Compound, Case, Theory, Remark, Result
Si dangling bond (backed by two Si and one O) with added O near the interface of HfO2/SiO2 on Si(001), "top interface SiO₂/Si(001), no. 1, 0.6 Å on the Si side", DFT-r2SCAN, one site in one model; one charge is only metastable; a lower structure may be missing; the passivant also bonds to other atoms; the defect moves or rebonds away from this site; the same calculation in HSE06 missed its lab check, Fermi energy relative to the Si VBM at which charge states +1 and 0 are equally stable 1.41 eV
an O vacancy with added NH near the interface of HfO2 on Si(001), "0.3 Å into the amorphous HfO2 from interface 1, the upper (001) face of Si against HfO2", TASK, one site in one model; one charge is only metastable; the passivant doesn't stay bonded at the defect; the same calculation in HSE06 missed its lab check, Fermi energy relative to the Si VBM at which charge states 0 and -2 are equally stable 1.28 eV